CdRu2P (Cmcm)
functional: PBEsol
density of states within about 0.4 eV of the Fermi energy: 0.654 states/eV per atom

BaSrMg4Cu2In2 (P4mm), (1,1) superlattice
functional: vdW-DF2
density of states within about 0.4 eV of the Fermi energy: 0.656 states/eV per atom

CdHgSeS (P3m1), (3,3) superlattice
functional: PBEsol
remark: doubtful: the k-mesh, or the interpolation on it, may be too coarse
density of states within about 0.4 eV of the Fermi energy: 0.349 states/eV per atom

MnFePtNi3 (Pmmm), (1,1) superlattice
functional: r2SCAN
density of states within about 0.4 eV of the Fermi energy: 0.800 states/eV per atom
spin polarisation near the Fermi level: -51.80 %
largest atomic spin magnetic moment: 3.627 Bohr magnetons